[r2SCAN] sodium metaphosphate-I: distance to the next valence band = 0.00 eV
[r2SCAN] Rb2NaBiF6 in Fm-3m: distance to the next valence band = 1.91 eV
[r2SCAN] strontium tin oxide in C222₁, No. 20: distance to the next valence band = 0.00 eV
[r2SCAN] Ga₂Ge₂O₇ in C2/m, No. 12: distance to the next valence band = 0.02 eV
[r2SCAN+rVV10] C₈H₁₄N₄O in P1̄, No. 2: distance to the next valence band = 0.07 eV
[r2SCAN+rVV10] Rb₂CaCdAs₂ in P4̄m2, No. 115: distance to the next valence band = 0.00 eV
[r2SCAN] Cs₃AcAs₂O₆ in P3̄m1, No. 164: distance to the next valence band = 0.24 eV
[r2SCAN+rVV10] potassium hexabromohafnate in P2₁/c, No. 14: distance to the next valence band = 0.00 eV
[r2SCAN+rVV10] C₁₁H₁₅N₃O₃ in P1̄, No. 2: distance to the next valence band = 0.13 eV
[r2SCAN+rVV10] K₂HgSnPo₄ in I4̄2m, No. 121: distance to the next valence band = 0.01 eV
[r2SCAN+rVV10] C₇H₃NO₆U in P2₁2₁2₁, No. 19: distance to the next valence band = 0.00 eV
[r2SCAN] ScHTe in P-6m2: distance to the next valence band = 0.63 eV
[r2SCAN+rVV10] KCeBr₅ in C2/c, No. 15: distance to the next valence band = 0.02 eV
[r2SCAN+rVV10] CsTaS3 in Pnma: distance to the next valence band = 0.00 eV
[r2SCAN] YAgHfS₄ in Imma, No. 74: distance to the next valence band = 0.09 eV
[r2SCAN+rVV10] RbAgMgSe₂ in Cmme, No. 67: distance to the next valence band = 0.50 eV
[r2SCAN] gallium orthotantalate in Pbcn, No. 60: distance to the next valence band = 0.00 eV
[r2SCAN+rVV10] C19H17NO3 in P-1: distance to the next valence band = 0.07 eV
[r2SCAN+rVV10] C17H10ClN3O2 in P-1: distance to the next valence band = 0.02 eV
[r2SCAN] Na₃Ca₃GaP₄ in P6₃mc, No. 186: distance to the next valence band = 0.22 eV
[r2SCAN] Ca4ZrTi3Si4O20 in P-1: distance to the next valence band = 0.06 eV
[r2SCAN+rVV10] Tl2SrCaBr6 in R3: distance to the next valence band = 0.01 eV
[r2SCAN] Cu₂GaAlS₄ in I4̄, No. 82: distance to the next valence band = 0.09 eV
[r2SCAN] Ba₃Si₆O₁₂N₂ in P3̄, No. 147: distance to the next valence band = 0.01 eV